First-principles data

YCuS2 (space group Pnma), (101) surface, ending in S over Cu | r²SCAN | E_SS − E_V (filled surface states) 0.38 eV | depth of empty surface states below the conduction band minimum 0.27 eV | directionally averaged tensile surface stress 0.2 N/m